Calculated properties

When TiIr2Au (P4/mmm) is calculated with PET-OMAD-S (machine-learned potential), the bulk modulus K is 256 GPa.
We ran RPA@r2SCAN on GaCaSr₂N₃ (#123) and found that its formation energy from the elements is -0.7 eV/atom.
When Cr₂LaSi₂C (#123) is calculated with DFT-PBEsol, the DOS within ~0.4 eV of E_F is 0.741 states/eV per atom.
We ran r2SCAN0 on α-copper indium diselenide (under biaxial strain of +0.8% in the (110) plane) and found that its theoretical minimum direct band gap is 1.713 eV. In experiments on unstrained CuInSe2 (chalcopyrite, I-42d), the band gap is 1.0 eV (298 K).
We ran WC on Mn₄TiSc (#216) (under biaxial strain of -2% in the (111) plane) and found that its DOS within ~0.2 eV of E_F is 1.186 states/eV per atom, its spin polarization near the Fermi level is 29.33 % and its maximum site-projected spin moment is 0.886 μB.
We ran DFT-PBEsol on K₂SeO₃ (#164) and found that its electron effective mass m* is 1.33 m₀.
We ran DFT-r2SCAN on TcKRb₂O₄ (#82) and found that its formation energy from the elements is -1.7 eV/atom.
We ran DFT-PBEsol on AlIn₃Sb₂As₂ (#5) (under an applied pressure of 1 GPa) (remark: without LO-TO splitting) and found that its highest phonon wavenumber at q = 0 (without LO–TO splitting) is 340 cm-1.
We ran DFT-HSE06 on W₃Ti (#71) (keeping the TiCr₃ lattice) and found that its DOS within ~0.2 eV of E_F is 0.403 states/eV per atom and its mean Fermi speed is 7.887 10⁵ m/s.
When Ru2O5 (C2/m) is calculated with DFT-HSE06, the formation energy from the elements is -0.6 eV/atom.
We ran DFT-r2SCAN on InLaTe (#129) and found that its lowest zone-centre optic mode frequency (negative when imaginary) is 39.35 cm-1.
When AgHS (#39) (under biaxial strain of -1.5% in the (100) plane) is calculated with HSE06+D3, the average volume per atom is 19 Å³/atom.
We ran DFT-r2SCAN on Ag2PtCuAl2 (C2) (remark: doubtful: the cells may differ in a second way, such as a distortion that only some of them made, so their differences needn't come from the stated change) and found that its theoretical density is 9.496 g/cm^3.
When PbGe₃Si (#44) is calculated with r2SCAN+rVV10, the DOS within ~0.2 eV of E_F is 0.059 states/eV per atom.
We ran DFT-PBEsol on FeCaSrBaO₆ (#216) and found that its magnetic moment is 0.4 μB/atom.
We ran optB88-vdW on WAlSe4 (Cmmm) and found that its DOS within ~0.4 eV of E_F is 0.671 states/eV per atom.